First-principles data

compound	symmetry	system	method	remark	result	measured
cesium rubidium cadmium arsenide (CsRbCd₈As₆)	P2/m	-	PET-OMAD-S (machine-learned potential)	-	S-wave velocity of the polycrystalline material 1.751 km s⁻¹; Debye temperature from elastic wave velocities 193.8 K	-
WMoN2	P3m1	Sb substituting for Mo, 11.1% Sb	PBE	-	electronic DOS in a window of about ±0.4 eV centered on the Fermi energy 0.562 states/eV per atom	-
FIPb	-	bismuth atom occupying a lead lattice site (Bi_Pb) in a sheet, biaxially strained in plane by +1.5%, doped at 1 in 8	HSE06	doubtful	calculated max. energy gap near EF 1.722 eV	-
thorium cobalt nitride (Th₂CoN₃)	Immm	-	PET-OMat-S (machine-learned potential)	-	mean atomic volume 14.1 Å3/atom	-
ordered In₀.₅Ga₀.₅S	R3m	two-dimensional structure, 3 monolayers	HSE06@PBE	doubtful	conduction band minimum below the vacuum level 4.79 eV	-
BiS₂Sc₃Se₂Te₂	-	two-dimensional structure	PBEsol	doubtful	conduction band minimum below the vacuum level 5.26 eV	-
ordered Sn₀.₅Ge₀.₅Se	Cmc2₁	-	r²SCAN	-	E_form -0.27 eV per atom	-
tungsten manganese cobalt phosphide (WMnCo₂P₂)	Pmn2₁	-	r²SCAN	-	electronic DOS in a window of about ±0.4 eV centered on the Fermi energy 0.459 states/eV per atom; electron spin polarization in an energy window around EF -3.83 %; highest spin magnetic moment among all atomic sites 3.232 μB	-
β-Ge₃N₄	-	-	PET-OMAD-S (machine-learned potential)	-	E_form -0.20 eV per atom	Ge3N4 (phase not stated): formation enthalpy = -65.3 kJ/mol (298 K)
iridium cobalt nickel silicide (IrCoNiSi₆)	Imm2	(100) surface, d_slab = 7.6 Å	PBEsol	-	WF 5.02 eV	-
Hf2ZrSnS8	P2/m	Ta substituting for Hf (site 2 of 2), 1 in 4	PBE+D3(BJ)	-	cell parameter a 6.246 Å; unit-cell edge length b 3.585 Å; unit-cell parameter c 11.51 Å; mean distance between the dopant and its 6 nearest neighbours 2.485 Å; volume change per atom -2.157 %	-
Au-Ag compound Au₃Ag	C2/m	-	MACE-MPA-0 (machine-learned potential)	-	E_form -0.04 eV per atom	-
SnGe4	Cm	P substituting for Sn (site 1 of 2), 1 in 6	PBE	-	cell parameter a 7.277 Å; unit-cell edge length b 4.187 Å; unit-cell parameter c 17.20 Å; mean distance between the dopant and its 4 nearest neighbours 2.459 Å; volume change per atom -1.679 %	-
Pd-Au-Cu-Sn compound PdAuCuSn₂	P3m1	(112̄0) surface, d_slab = 4.4 Å	PET-OMAD-S (machine-learned potential)	-	γ_surf 0.76 J m⁻²	-
ordered Hf₀.₅Ti₀.₅Si₂	P2₁/m	-	r²SCAN	doubtful: it includes the strain energy of another functional's geometry	E_form -0.54 eV per atom	-
ordered In₁.₅Al₀.₅O₃	R3	neutral indium-site vacancy (V_In) (site 3 of 3), 40-atom supercell	PBE	-	average displacement of first-nearest-neighbor atoms away from the defect site 0.170 Å; maximum atomic displacement in the host lattice 0.212 Å	-
ordered Si₀.₅Ge₀.₅	Imm2	neutral antisite germanium on the silicon sublattice (Ge_Si), 32-atom cell, Ge-rich growth conditions	LDA	doubtful: it includes the strain energy of another functional's geometry	E_f 0.21 eV	-
CaFe2PAs	I4mm	neutral As vacancy, 25-atom cell, from the pure elements	SevenNet-0 (machine-learned potential)	-	E_f 2.52 eV	-
lead germanide (PbGe)	F4̄3m	(110) surface, d_slab = 6.8 Å	PBE	-	γ_surf 0.45 J m⁻²	-
Ga2AlSb3	Imm2	(010) surface, 6.5 Å film	PBEsol	-	WF 4.83 eV	-
lanthanum bismuth iron oxide (LaBi₂FeO₆)	R3	neutral oxygen-site vacancy (V_O) (4-fold site), 30-site supercell, all Δμ = 0 relative to the elemental phases	PBEsol	-	E_f 3.46 eV	-
rutile O₂Ti	-	(100) surface, d_slab = 4.6 Å	HSE06	-	calculated minimum direct band gap 4.847 eV	bulk O2Ti (rutile, P42/mnm): smallest direct gap = 3.2 eV
SbScSeTe₂	R3m	two-dimensional structure, 1L	PBE+D3(BJ)	-	calculated minimum direct band gap 0.920 eV	-
zinc-blende CdSe	F-43m	(110) surface, 4.3 Å film	PBEsol	-	IP 5.71 eV	CdSe (wurtzite, P63mc): ionisation energy = 6.62 eV ((110) face, photothreshold)
silver indium telluride (AgInTe₂)	R3m	(112̄0) surface, d_slab = 6.6 Å	PBEsol	-	IP 4.70 eV	-
CdZn2O3	Cm	-	HSE06	-	calculated max. energy gap near EF 1.808 eV; calculated energy gap between occupied and unoccupied states 1.808 eV	-
Al2PAs	R3m	neutral P vacancy, under -1% of biaxial strain in the (0001) plane ({111} on the underlying cubic axes), 28-atom cell, from the pure elements	rSCAN	doubtful: it includes the strain energy of another functional's geometry	E_f 4.91 eV	-
beta-GaSe	P63/mmc	sheet, 1 layer	r²SCAN+D3(BJ)	-	electron band mass 0.17 mₑ	-
NaYAsBr	P4/mmm	neutral Y interstitial, 32-atom cell	PBEsol	-	maximum atomic displacement in the host lattice 3.684 Å	-
Bi-Pd compound BiPd	P6₃/mmc	-	PBEsol	-	electronic DOS in a window of about ±0.2 eV centered on the Fermi energy 0.476 states/eV per atom	-
ε-FeSi	P2₁3	-	PBE	-	mean atomic volume 11.1 Å3/atom	-
GeNiPdSi	Pmc2₁	(010) surface, d_slab = 5.9 Å	PBE	-	γ_surf 1.50 J m⁻²	-